Simulation summary

We ran PET-OMAD-S (machine-learned potential) on the (010) surface of K2HgCl4 (space group C2/m) (4.2 Å film) and found that its surface energy is 0.1 J/m2.
When NbW3Mo2 (space group P4/mmm) is calculated with HSE, the density of states within about 0.4 eV of the Fermi level is 0.380 states/eV per atom.
When the (001) surface of Sn3Se4 (space group C2/m) (18.6 Å film) is calculated with TM, the work function is 4.9 eV.
When Mo at the W position (Mo_W) in tantalum tungsten vanadium carbide TaWV2C4 (space group P2/m) (sublattice concentration 1/4) is calculated with PET-OMat-S (machine-learned potential), the substitution energy is -0.2 eV.
When intermetallic HfZr3Au2(110) (space group P4mm) (d_slab = 6.9 Å) is calculated with r²SCAN, the density of states within about 0.2 eV of the Fermi level is 1.431 states/eV per atom.
We ran GGA-PBEsol on a (110)-oriented surface of niobium tungsten oxide NbWO4 (space group I41md) (d_slab = 4.9 Å) and found that its density of states within about 0.2 eV of the Fermi level is 0.172 states/eV per atom.
We ran rev-vdW-DF2 on a (11-20)-oriented surface of barium tin nitride Ba3SnN (space group P63/mmc) (d_slab = 11.3 Å) and found that its work function is 2.4 eV.
When orthorhombic lanthanum vanadite is calculated with HSE03 (remark: not the ground state), the largest spin moment on one atom is 1.494 μB. In the lab, it shows an ordered moment of 1.2 μB (for V).